GGA-PBEsol predicts that ZrTi₂N₃ in I4/mmm has a N(E) within ~0.4 eV of E_F of 0.397 states/eV per atom.
GGA-PBE gives L12 Pt₃Ga a N(E) within ~0.4 eV of E_F of 0.604 states/eV per atom.
PW91 predicts that germanium substituting for arsenic (Ge_{As}) in Nb₂AsP in Imm2 (20% Ge-doped) (remark: doubtful) has a N(E) within ~0.4 eV of E_F of 0.358 states/eV per atom.
r²SCAN gives platinum substituting for palladium (Pt_{Pd}) in PdPb₂ in I4/mcm (12.5% Pt-doped) a N(E) within ~0.4 eV of E_F of 0.444 states/eV per atom.
rev-vdW-DF2 predicts that HfZrSe₂Te₂ in P-3m1 (remark: doubtful) has a N(E) within ~0.4 eV of E_F of 0.266 states/eV per atom.
LAK predicts that a neutral vacant yttrium site (Va_{Y}) in rock-salt YSb (32-site supercell) has a N(E) within ~0.4 eV of E_F of 0.249 states/eV per atom.
GGA-PBEsol predicts that scandium substituting for titanium (Sc_{Ti}) (next to 10 Pd and 4 Ti) in Ti₃Pd₅ in P4/mmm (1-in-12 replacement) has a N(E) within ~0.4 eV of E_F of 0.772 states/eV per atom.
r²SCAN predicts that Ti4Al3Si4Ge in C2 has a N(E) within ~0.4 eV of E_F of 0.592 states/eV per atom and an energy of mixing ΔE_mix (reference states: TiSiGe and TiAlSi, both in space group Fdd2) of -12.69 meV atom⁻¹.
GGA-PBEsol predicts that gallium substituting for germanium (Ga_{Ge}) (site 5 of 7) in Ge₇C in P3m1 (14.3% Ga-doped) has a N(E) within ~0.4 eV of E_F of 0.204 states/eV per atom.
GGA-PBEsol predicts that tantalum substituting for molybdenum (Ta_{Mo}) in HfZrWMo₃ in R3m (1-in-12 replacement) has a N(E) within ~0.4 eV of E_F of 0.573 states/eV per atom.
r²SCAN predicts that Si₃C in P3m1 has a N(E) within ~0.4 eV of E_F of 0.204 states/eV per atom.
rSCAN predicts that Li substituting for Ag in AgCuAl2 in P4mm (25% Li) has a N(E) within ~0.4 eV of E_F of 0.320 states/eV per atom.
GFN1-xTB (tight binding) gives NbWMo2S8 in Pmm2 a N(E) within ~0.4 eV of E_F of 0.294 states/eV per atom.
rev-vdW-DF2 gives a neutral Pt vacancy in pyrite-type PtSb2 in Pa-3 (24-atom cell) a N(E) within ~0.4 eV of E_F of 0.366 states/eV per atom.
GGA-PBEsol predicts that CaAl2 in I41/amd has a N(E) within ~0.4 eV of E_F of 0.514 states/eV per atom.
r²SCAN gives SnGeCSi₂ in Cm a N(E) within ~0.4 eV of E_F of 0.235 states/eV per atom.